Calculated properties

tetragonal Sc-Nb-Ru-In compound ScNbRuIn (P4mm), -0.8% uniaxial deformation along [100] by r2SCAN → c 7.894 Å, ρ_calc 7.880 g/cm^3, average nearest-neighbour interatomic distance 2.797 Å, distance from niobium to the closest atom in its first coordination shell 2.680 Å, maximum distance from Nb to its first-shell neighbors 2.680 Å, average strain perpendicular to the loading direction 0.233 %
monoclinic hafnium niobium molybdenum carbide (HfNb2MoC4) (C2/m), +1.5% uniaxial deformation along [001] by PET-MAD-S 1.6 (machine-learned potential) → volume 11 Å3/atom
Zr2TiMg3 (P4/mmm) by r2SCAN → heat of formation 0.1 eV/atom
C6H4S4 (P-1), at 1.5 GPa by HSE06+D3 → theoretical VBM–CBM gap 2.5 eV
MgCu2F12 (P-4m2), at 2 GPa by rev-vdW-DF2 (remark: doubtful: the gap is so narrow that the bands may be inverted) → electron band mass 0.80 m_0
rhombohedral titanium tantalum vanadium oxide (TiTaV2O6) (R3) by MACE-MPA-0 (machine-learned potential) → Hill-averaged shear modulus GH 59.29 GPa, VRH Young's modulus 160.9 GPa, single-crystal elastic constant C11 257.2 GPa, single-crystal elastic constant C12 147.6 GPa, single-crystal elastic constant C13 158.4 GPa, single-crystal elastic constant C33 248.8 GPa
trigonal ruthenium bismuth oxide (Ru2BiO6) (P-31m), under biaxial strain of +3% in the (0001) plane by PBEsol → volume 13 Å3/atom
orthorhombic Au-In compound AuIn2 (Pnma), under biaxial strain of -1% in the (010) plane by PBEsol (remark: doubtful) → strain energy 1.689 meV/atom